First-principles data

crystal & space group & system & theory & remark & result & lab value \\
\hline
TiPt3SSe7 & Pm & P = 2 GPa & PBE+D3(BJ) & - & N(E) within ~0.4 eV of EF 0.264 states/eV per atom & - \\
MnVC2 & P-6m2 & - & PBE & doubtful & average Fermi velocity 2.399 10⁵ m/s & - \\
Sc2Ni2SnS & R3m & +2% biaxial strain in the (0001) plane & PBEsol & - & atomic volume 17.3 Å3/atom & - \\
HfZr2VN4 & P4mm & +2% biaxial strain in the (001) plane & PBE & - & atomic volume 11.8 Å3/atom & - \\
TaNb3P4 & P3m1 & - & PBEsol & doubtful & N(E) within ~0.2 eV of EF 0.400 states/eV per atom & - \\
V3O2F4 & Pmn21 & - & PET-OMat-S (machine-learned potential) & - & atomic volume 12.1 Å3/atom & - \\
alpha-quartz GeO2 & - & - & PBE & - & theoretical band gap Eg 3.09 eV & band gap 6.6 eV (hexagonal, quartz type) \\
ordered In0.5Al0.5N & R3m & uniaxially strained by +0.8% along [0001] & PBE & - & atomic volume 13.3 Å3/atom & - \\